compound, system, theory, remark, change in adsorption energy relative to the clean surface (positive = weaker binding) [eV]
atomic nitrogen bound to Ru(0001) in the presence of 2.5 preadsorbed acac ligands per nm², "1.59 nm² cell, acac: acetylacetonate", optB88-vdW//rev-vdW-DF2, the same calculation in rev-vdW-DF2 missed its lab check on clean surfaces; the clean surface's cell may differ in width, 0.12